DFT results

With r²SCAN, we obtain for Cu on the Sn site in rutile SnO₂ (total magnetic moment 2 μB for q = -1 and 1 μB for q = -2) (remark: one charge would lose its carrier to a band; such energies were too low in their lab check) a vertical photoionization energy for electron emission from charge state -2 of 0.34 eV and a vertical PL energy, valence band hole captured by the defect at q = -2 of 1.44 eV.
Calculations on the complex formed by Hf on the Al site and Ge on the Al site in α-Al₂O₃ [R-3c, No. 167] (ground-state configuration in each charge state) with HSE (remark: not checked against measurements) yield a relaxation volume for q = -2, EF at the VBM of 28.6 Å^3, a relaxation volume of the defect with charge -2, electron chemical potential at the CBM of 12.2 Å^3, a formation energy shift per percent of tensile biaxial (001) strain, q = -2, at EF = EV of -1147 meV/% and a strain coefficient of the formation energy for uniaxial stress along [100], tension positive, charge state q = -2, EF = VBM of -402 meV/%.
With PBEsol on HSE06 geometries, we obtain for Au on Si's site next to interstitial Fe in diamond cubic Si [Fd-3m] (charge -1, spin 2, about Cs symmetry, nucleus: Si with 4 Si at 2.36 Å, 6.05 Å from the atom with the most spin, mean of 2 alike) (remark: the ground state is unsure; another electronic state than HSE06's; not a gapped ground state in this method; the isotropic part lacks core polarization) an isotropic HFCC of ²⁹Si of -6.58 MHz and a ²⁹Si anisotropic hyperfine parameter b (with A∥ = a + 2b) of -0.45 MHz.
Calculations on SiH₃SiH₂SiH₂ adsorbed on the N(CH₃)₂-precovered Si-terminated Mo₃Si(110) surface (3.7 N(CH₃)₂/nm²) (A = 1.35 nm²) with rev-vdW-DF2 (remark: this method missed its lab check on clean surfaces; the layer rearranges into a higher form than its reference, and a lower one may exist; the search may have missed a lower arrangement of the layer) yield a formation energy relative to SiH₄(g) and H₂(g) of -1.53 eV.
Calculations on the etch step (*N)2SiF2 + HCl(g) + NH3(g) → (*N)SiClF2 + *NH + NH3(g) (HCl breaking the Si-N back bond, with NH3 as the proton's relay; once the site has reacted with 1 HF; the site also has a dative bond to *NH2) on β-Si3N4(0001) with 6.0 NH2 and 6.0 NH per nm² (1.50 nm² cell) with r2SCAN+rVV10 (remark: not checked against measurements; other bonds change too) yield a ΔE_rxn with reactants and products at infinite separation of -0.59 eV, a ΔE on going from isolated reactants to isolated products at the preferred site among those tested of -1.04 eV and an E(adsorbed products) − E(separated reactants) of -0.59 eV.
Calculations on an ordered monolayer of the carboxylic acid C5H10O2 (R-COOH → RCOO* + H*, R = butyl, H* on a surface anion) on bare MgO(100) (3.79 molecules per nm², 1 per cell) with BEEF-vdW on rev-vdW-DF2 geometries (remark: this kind of calculation missed its lab check; such changes were mostly too negative) yield a surface-dipole contribution to the work function change on coating (vacuum-level step, no band bending) of 1.00 eV.
With rev-vdW-DF2, we obtain for the reaction Al(CH3)2Cl* → Al(CH3)Cl* + CH3* on Al-terminated γ-TiAl(110) precovered with 8.8 Cl per nm² (A = 1.37 nm²) (remark: the layer has a lower arrangement that the search missed; the barrier may be far too high, as the path may not begin at the reactant's lowest pose; the saddle has no imaginary mode on a rigid slab; the surface itself rearranges; counts from the reactant's rearranged layer; the top may be too high, as its layer is in a higher form than the reactant's; the search may have missed a lower arrangement of the layer; may include a further rebuilding of the surface; the layer is metastable; the saddle is mainly another motion than the bond's breaking) a breaking Al-C bond distance at the TS of 2.34 angstrom, a net charge on the adsorbate at the saddle point (Bader partitioning) of -0.90 e and a ZPVE correction to the forward barrier height of 0.03 eV.
With r²SCAN, we obtain for Li on the Al site in luzonite-type Ga₀.₇₅Al₀.₂₅As (alloy with ordered site occupancies) a dNN(Li–As) at q = -2 of 2.41 angstrom and a Li displacement from the ideal lattice site, charge state -2 of 0.01 angstrom.
Calculations on the mean spectrum of 8 random O atoms in underdense amorphous InGaZnO₄ of density 5.24 g/cm³ (non-defective cell, melt-quench realization 6, spectrum broadened by 1 eV, photon energies calibrated using the experimental ZnO peak) with LAK with a full core hole on r2SCAN geometries (remark: not checked against measurements; a learned potential made the glass) yield an O K-edge XANES peak height (absolute cross section, peak 1 of 2) of 0.97 Mb and an oxygen K-edge photoabsorption cross section at peak 2 of 2 of 0.96 Mb.
Calculations on the gas-phase dissociative electron attachment e⁻ + Co(NH2)(iPr-amd) → Co(NH2) + iPr-amd⁻ (iPr-amd: N,N'-diisopropylacetamidinato) with PBE0-D3(BJ)//ωB97X-D3(BJ) (remark: not checked against measurements) yield a thermochemical threshold Eth(0 K) of 2.16 eV.
With PBEsol on r2SCAN geometries, we obtain for a recoiling N atom in Si2N2O (sinoite structure, axes c < b < a, bonded to 3 Si, 200-atom cell at 0 K, kicked along [-0.36 -1 0.1], 69° from pointing at a bonded neighbour, on a line that passes 0.2 Å from the O atom 4.1 Å ahead, one trajectory after a recoil of 17.2 eV) (remark: not checked against measurements) a stored energy E_stored of the displacement damage after structural relaxation of 9.18 eV.
Calculations on Sc adatom on free-standing h-BN monolayer containing a four-atom nanopore (one N and its three nearest neighbours) with one H attached to each of its 6 rim atoms with r2SCAN+rVV10 (remark: this method missed its lab check; a lower state that displaces an atom of the sheet isn't counted) yield an Eb at the lowest-energy site, relative to the free atom (positive = bound) of 0.60 eV, an energy relative to bulk Sc at its deepest site of 3.59 eV and a ΔE at the most stable site, relative to an adatom on the defect-free sheet of 0.05 eV.
With RPBE//rev-vdW-DF2, we obtain for SiH₃SiH₂SiH₂ adsorbate on RuSi(110) in the CsCl structure, terminated by both Ru and Si, carrying 7.2 preadsorbed Cl per nm² (A = 0.97 nm²) (remark: the same calculation in rev-vdW-DF2 missed its lab check on clean surfaces; the surface itself rearranges; the layer rearranges into a higher form than its reference, and a lower one may exist; an adsorbate has partly split) a weakening of adsorption relative to the clean surface (positive if weaker) of 2.90 eV.
Calculations on a single Hf adatom on Fe(100) with r2SCAN+rVV10 (remark: this method missed its lab check on metal adatoms) yield an adsorption energy relative to the free atom (negative = bound) of -5.686 eV.
Calculations on a Si atom (bonded to 3 H and N; one of 3 alike) of intact adsorbed trisilylamine on p(2×2) asymmetric-dimer reconstruction of clean Ge(100) (surface coverage 0.78 nm⁻²) with PBEsol ΔSCF on r2SCAN+rVV10 geometries (remark: not checked against measurements; at best metastable, as a reacted form is lower) yield a Si 2p3/2 BE shift from the gas-phase SiH₃(NSi₂H₆) value for Si with bonds to 3 H and N of -0.84 eV.
Calculations on Ga:Hf₀.₅Zr₀.₅O₂ in the antipolar Pbca phase, 12.5 cation% Ga, with compensating V_O on 3.12% of O sites (in-plane cell vectors of the polar phase's (001) plane scaled by -2% biaxial strain, own orientation of lowest energy, one special quasi-random Hf₁₄Zr₁₄Ga₄O₆₂ cell) with HSE06 on r2SCAN+rVV10 geometries (remark: not checked against measurements) yield a calculated band-gap energy (counting any defect levels) of 5.4 eV.